First-principles data

C16H14Cl3N3O (P-1, No. 2) was studied in r2SCAN+rVV10, where its 2p orbital population per N atom (occupied states) equals 3.3, its band center ε_2p − E_VBM of occupied N states equals -5.69 eV, its 3p orbital population per Cl atom (occupied states) equals 5.3 and its band center ε_3p − E_VBM of occupied Cl states equals -2.65 eV.

Within r2SCAN+rVV10, LiInThCl6 (P-31c) is found to have a 3p orbital population per Cl atom (occupied states) of 5.4 and a band center ε_3p − E_VBM of occupied Cl states of -2.80 eV.

Within r2SCAN meta-GGA, ScHf2Ru3 intermetallic (P4/mmm, No. 123) is found to have a 3d orbital population per Sc atom (occupied states) of 1.8, an occupied Sc 3d band center relative to the Fermi level of -1.88 eV, a 5d orbital population per Hf atom (occupied states) of 2.9, an occupied Hf 5d band center relative to the Fermi level of -2.59 eV, a 4d orbital population per Ru atom (occupied states) of 7.4 and an occupied Ru 4d band center relative to the Fermi level of -2.18 eV.

Ca2HgPb (Fm-3m) was studied in r2SCAN meta-GGA, where its 5d orbital population per Hg atom (occupied states) equals 10, its band center ε_5d − E_VBM of occupied Hg states equals -7.74 eV, its 6s orbital population per Pb atom (occupied states) equals 1.8, its band center ε_6s − E_VBM of occupied Pb states equals -8.72 eV, its 6p orbital population per Pb atom (occupied states) equals 4.2 and its band center ε_6p − E_VBM of occupied Pb states equals -1.67 eV.

K2ZnSn intermetallic (Cmcm, No. 63) was studied in r2SCAN meta-GGA, where its 3p orbital population per K atom (occupied states) equals 6.0, its band center ε_3p − E_VBM of occupied K states equals -15.35 eV, its 3d orbital population per Zn atom (occupied states) equals 10, its band center ε_3d − E_VBM of occupied Zn states equals -7.23 eV, its 5s orbital population per Sn atom (occupied states) equals 1.7 and its band center ε_5s − E_VBM of occupied Sn states equals -6.62 eV.

Within r2SCAN meta-GGA, BaRh4Sn6 intermetallic (I-42m, No. 121) is found to have a 5p orbital population per Ba atom (occupied states) of 5.9, an occupied Ba 5p band center relative to the Fermi level of -13.49 eV, a 4d orbital population per Rh atom (occupied states) of 8.5, an occupied Rh 4d band center relative to the Fermi level of -2.82 eV, a 5s orbital population per Sn atom (occupied states) of 1.5 and an occupied Sn 5s band center relative to the Fermi level of -7.74 eV.

Within r2SCAN+rVV10, AgIn4GaSe8 (silver indium gallium selenide) (P-42m, No. 111) is found to have a 4d orbital population per Ag atom (occupied states) of 9.8, a band center ε_4d − E_VBM of occupied Ag states of -2.95 eV, a 5s orbital population per In atom (occupied states) of 1.0, a band center ε_5s − E_VBM of occupied In states of -6.25 eV, a 5p orbital population per In atom (occupied states) of 1.6 and a 4s orbital population per Ga atom (occupied states) of 1.0.

Within r2SCAN meta-GGA, Cs3LiO7P2 (C2221, No. 20) is found to have a 5p orbital population per Cs atom (occupied states) of 5.9, a band center ε_5p − E_VBM of occupied Cs states of -6.63 eV, a 3p orbital population per P atom (occupied states) of 1.1, a band center ε_3p − E_VBM of occupied P states of -4.76 eV, a 2p orbital population per O atom (occupied states) of 5.1 and a band center ε_2p − E_VBM of occupied O states of -2.32 eV.

Within r2SCAN meta-GGA, DyNiSi2 (Cmcm) is found to have a 5d orbital population per Dy atom (occupied states) of 2.4, an occupied Dy 5d band center relative to the Fermi level of -3.01 eV, a 3d orbital population per Ni atom (occupied states) of 8.9, an occupied Ni 3d band center relative to the Fermi level of -2.70 eV, a 3p orbital population per Si atom (occupied states) of 2.9 and an occupied Si 3p band center relative to the Fermi level of -3.84 eV.

Within r2SCAN meta-GGA, La2ZnGe6 (lanthanum zinc germanide) (Cmce, No. 64) is found to have a 4s orbital population per Ge atom (occupied states) of 1.4, an occupied Ge 4s band center relative to the Fermi level of -8.72 eV, a 4p orbital population per Ge atom (occupied states) of 2.7 and an occupied Ge 4p band center relative to the Fermi level of -3.23 eV.

BaIn2Sn8 intermetallic (C2/m, No. 12) was studied in r2SCAN meta-GGA, where its 5s orbital population per Sn atom (occupied states) equals 1.6, its occupied Sn 5s band center relative to the Fermi level equals -6.96 eV, its 5p orbital population per Sn atom (occupied states) equals 2.6 and its occupied Sn 5p band center relative to the Fermi level equals -3.11 eV.

C2H3N3O4SZn (P-1, No. 2) was studied in r2SCAN+rVV10, where its 2p orbital population per N atom (occupied states) equals 3.6, its band center ε_2p − E_VBM of occupied N states equals -5.06 eV, its 1s orbital population per H atom (occupied states) equals 0.6, its band center ε_1s − E_VBM of occupied H states equals -7.24 eV, its 3p orbital population per S atom (occupied states) equals 1.2 and its band center ε_3p − E_VBM of occupied S states equals -5.97 eV.

Within r2SCAN+rVV10, C15H9F3O2 (P21) is found to have a 2p orbital population per F atom (occupied states) of 5.3 and a band center ε_2p − E_VBM of occupied F states of -5.32 eV.

C12H12N8NiO (P-1, No. 2) was studied in r2SCAN+rVV10, where its 3d orbital population per Ni atom (occupied states) equals 8.5, its band center ε_3d − E_VBM of occupied Ni states equals -1.39 eV, its 2p orbital population per C atom (occupied states) equals 2.7, its band center ε_2p − E_VBM of occupied C states equals -4.89 eV, its 2p orbital population per O atom (occupied states) equals 5.1 and its band center ε_2p − E_VBM of occupied O states equals -3.42 eV.

Within r2SCAN meta-GGA, Ta6Nb3Ru intermetallic (P21/m, No. 11) is found to have a 5d orbital population per Ta atom (occupied states) of 3.9, an occupied Ta 5d band center relative to the Fermi level of -1.90 eV, a 4d orbital population per Nb atom (occupied states) of 4.3, an occupied Nb 4d band center relative to the Fermi level of -1.78 eV, a 4d orbital population per Ru atom (occupied states) of 7.3 and an occupied Ru 4d band center relative to the Fermi level of -2.93 eV.

EuY2Cu2Al7 intermetallic (R-3m, No. 166) was studied in r2SCAN meta-GGA, where its 5d orbital population per Eu atom (occupied states) equals 2.0, its occupied Eu 5d band center relative to the Fermi level equals -2.67 eV, its 4f orbital population per Eu atom (occupied states) equals 6.8, its occupied Eu 4f band center relative to the Fermi level equals -0.34 eV, its 4d orbital population per Y atom (occupied states) equals 2.2 and its occupied Y 4d band center relative to the Fermi level equals -1.82 eV.